First-principles data

WHoO$_{4}$Br [P$\bar{1}$, triclinic] | r²SCAN | m*$_{h}$,a: 0.39 m_e